formula; space group; case; method; remark; solution enthalpy referenced to the pure solute element [eV]
hexagonal NbSi2; -; dilute solid solution of vanadium; r2SCAN meta-GGA; "it replaces Nb; with a chemical potential of -1.61 eV for the replaced atom"; -1.10
WGe2; I4/mmm, No. 139; dilute solid solution of hafnium; r2SCAN meta-GGA; "it replaces W; with a chemical potential of 0.0 eV for the replaced atom"; -1.00
MoGe2; Pnma; dilute As solute; r2SCAN meta-GGA; "it replaces Ge; with a chemical potential of -0.14 eV for the replaced atom"; -0.20
Zr3Se; Pnma, No. 62; dilute solid solution of manganese; r2SCAN meta-GGA; "it replaces Se; with a chemical potential of -3.17 eV for the replaced atom"; 0.49
BaNi9As5; P63/mmc, No. 194; dilute solid solution of tin; r2SCAN meta-GGA; "it replaces As; with a chemical potential of -1.15 eV for the replaced atom"; -0.46
C40 VSi2; P6422, No. 181; dilute solid solution of iridium; r2SCAN meta-GGA; "it replaces V; with a chemical potential of -1.39 eV for the replaced atom"; -0.90
Ti3SiN; Cmcm, No. 63; dilute solid solution of silver; r2SCAN meta-GGA; "it replaces Si; with a chemical potential of -2.0 eV for the replaced atom"; 0.61
Sr2Cr3As2O2; I4/mmm, No. 139; dilute solid solution of palladium; r2SCAN meta-GGA; "it replaces Cr; with a chemical potential of -0.24 eV for the replaced atom"; -0.48
LiTbGe; P-62m, No. 189; dilute solid solution of arsenic; r2SCAN meta-GGA; "it replaces Ge; with a chemical potential of -2.46 eV for the replaced atom"; -3.74
C54 TiGe2; -; dilute solid solution of selenium; r2SCAN meta-GGA; "it replaces Ge; with a chemical potential of 0.0 eV for the replaced atom"; -0.14
Ti3W; Fm-3m; dilute In solute; r2SCAN meta-GGA; "it replaces W; with a chemical potential of -0.11 eV for the replaced atom"; -1.53
SrRuO3; R-3c, No. 167; dilute solid solution of aluminum; r2SCAN meta-GGA; "it replaces Ru; with a chemical potential of -1.2 eV for the replaced atom"; -6.74